We ran DFT-HSE06 on CaFe2O4-type strontium indate (biaxial ε∥ = -2%, (010) plane) and found that its computed band gap is 3.59 eV. As measured, unstrained SrIn2O4 (tunnel structure, Pnma) has a band gap of 3.6 eV.
We ran HSE06+D3(BJ) on Nb4ZrS9Te in P3m1, trigonal and found that its DOS near EF (about ±0.4 eV) is 0.406 states/eV per atom, its Hill shear modulus is 40.27 GPa, its modulus of elasticity (Hill average) is 97.17 GPa, its C11 is 163.2 GPa, its C12 is 43.03 GPa and its C13 is 14.06 GPa.
When As4TeSe3Cl4 in P1, triclinic is calculated with PET-OMat-S+D3(BJ) (machine-learned potential), the heat of formation is -0.47 eV/atom.
We ran DFT-r2SCAN on Co2ZrGe2 in I4/mmm, tetragonal (biaxial ε∥ = -1.6%, (110) plane) and found that its computed band gap is 0.00 eV.
We ran DFT-PBEsol on SrMgZn2H8 in Cmmm, orthorhombic and found that its mean atomic volume is 10.8 A^3/atom.
We ran DFT-r2SCAN on Ba2ZnF6 in P-3m1 (+1.5% uniaxial strain along [0001]) and found that its mean atomic volume is 14.6 A^3/atom.
When Pb4HgS5 in R-3m is calculated with DFT-PBEsol (remark: doubtful: the cell is unstable against strain in DFT), the C11 is 51.41 GPa, the C12 is 91.29 GPa, the C13 is 50.44 GPa, the C33 is 86.83 GPa and the C44 is -30.93 GPa.
When SrLa2SnO6 in R-3, rhombohedral (-1.5% strain applied along the [11-20] axis) is calculated with DFT-PBEsol, the lowest optical-branch frequency at the BZ center (negative for an imaginary mode) is 111.2 1/cm, the average high-frequency dielectric constant is 4.371 and the zero-frequency electronic refractive index (directional average) is 2.091.
When BN in F-43m is calculated with DFT-PBEsol, the static relative permittivity is 6.9. When it is measured, the static permittivity is 7.1 (zincblende).
We ran PET-OMAD-S (machine-learned potential) on HgPb3Sn2Te6 in C2/m, monoclinic and found that its mean atomic volume is 31.5 A^3/atom.
When Sc2SSe2 in Immm, orthorhombic is calculated with r2SCAN0, the computed band gap is 2.17 eV.
When SrGe2Te3 in P-3m1, trigonal (in the unit cell of SrSn2Te3) is calculated with DFT-PBEsol (remark: doubtful), the average high-frequency dielectric constant is 18.47 and the zero-frequency electronic refractive index (directional average) is 4.298.
When Nb5Pd in Cmmm, orthorhombic (biaxial ε∥ = +2%, (010) plane) is calculated with DFT-HSE06, the lowest optical-branch frequency at the BZ center (negative for an imaginary mode) is 95.10 1/cm.
When MoNiCu2 in P4mm, tetragonal is calculated with MACE-MPA-0 (machine-learned potential), the lowest optical-branch frequency at the BZ center (negative for an imaginary mode) is 111.5 1/cm.
When LiAl2NbO6 in R3, rhombohedral is calculated with optB86b-vdW, the computed band gap is 3.52 eV.
We ran DFT-HSE06 on MgGeSe2 in P-3m1, trigonal and found that its heat of formation is -0.71 eV/atom.
We ran DFT-PBEsol on Ba2AgCu in R3m (-1% biaxial strain in the (11-20) plane) and found that its lowest optical-branch frequency at the BZ center (negative for an imaginary mode) is 48.12 1/cm.
We ran MACE-MPA-0 (machine-learned potential) on Ti2TaCu3 in Pmmm and found that its lowest optical-branch frequency at the BZ center (negative for an imaginary mode) is 68.15 1/cm.
We ran DFT-PBEsol on NaLaIn2Cl6 in R3, rhombohedral (remark: doubtful: two programs disagree under PBEsol) and found that its computed Eg^dir is 3.368 eV.
We ran DFT-HSE06 on AlWN3 in Ama2, orthorhombic and found that its computed Eg^dir is 2.961 eV.
We ran DFT-r2SCAN on LaAgMg3In2 in P-4m2 and found that its mean atomic volume is 25.1 A^3/atom.
When Ti6Ga2C in P4/mmm, tetragonal (-1% strain applied along the [001] axis) is calculated with DFT-HSE06, the computed band gap is 0.00 eV.
When LaRh2Zn3 in P6/mmm, hexagonal is calculated with DFT-PBEsol, the heat of formation is -0.51 eV/atom.
When TaNi2Si2 in I4/mmm, tetragonal is calculated with DFT-HSE06 (remark: without LO-TO splitting), the highest Γ-point phonon frequency is 564 1/cm.
We ran DFT (LDA) on GaIn4As3Sb2 in R3m, rhombohedral and found that its mean atomic volume is 28.9 A^3/atom.
When ZrGeO4 in I41/a (at 10 GPa) is calculated with PET-OMAD-S (machine-learned potential), the Hill shear modulus is 96.75 GPa, the modulus of elasticity (Hill average) is 258.4 GPa, the C11 is 448.8 GPa, the C12 is 206.9 GPa, the C13 is 167.6 GPa and the C33 is 388.0 GPa.
We ran HISS on In3Al2N3P2 in R3m, rhombohedral and found that its computed band gap is 0.00 eV.
When SnPb2O4 in P1 is calculated with DFT-HSE06, the computed Eg^dir is 2.992 eV.
When Sc2IrNi3 in R-3m, rhombohedral is calculated with PET-OMat-S (machine-learned potential), the heat of formation is -0.63 eV/atom.
When Sr2MgS3 in P-3m1, trigonal is calculated with DFT-HSE06, the computed Eg^dir is 4.103 eV.
We ran DFT-PBEsol on CaFe2HfO6 in R3 (remark: not the ground state; doubtful) and found that its heat of formation is -2.26 eV/atom.
We ran DFT-HSE06 on B20 nickel monosilicide (-2.4% strain applied along the [111] axis) and found that its computed band gap is 0.00 eV. Experiment gives unstrained NiSi (Pnma) a band gap of 0 eV (metallic, no gap).